* indium gallium zinc oxide (No. 10), nitrogen–nitrogen defect pair (N_O–N_O), Ga and Zn ordered in rows, charge +2, spin 1, on the O site with 2 Ga and 2 Zn at a mean 1.99 Å and the O site with 3 In and 1 Zn at a mean 2.12 Å, about C1 symmetry, nucleus: In with 5 O at 2.08 to 2.31 Å and 1 N at 2.22 Å, 2.22 Å from the atom with the most spin: DD-PBE0 on HSE06 geometries (remark: the ground state is unsure) quadrupolar coupling constant C_Q of ¹¹⁵In 154 MHz, site spin magnetisation (Voronoi-cell integration) 0.038 electrons